{"formula": "In4RbBr5", "sg": "I4/m, no. 87", "xc": "HSE06", "calculated smallest direct gap [eV]": 2.26, "calculated band-gap energy (incl. SOC) [eV]": 2.23}